We ran PBE on Cu3Mn9C2N [#164] (remark: doubtful: it includes the strain energy of another functional's geometry) and found that its energy relative to the composition-weighted average of Mn3CuN and Mn3CuC in their Pm-3m forms is -4.846 meV atom⁻¹.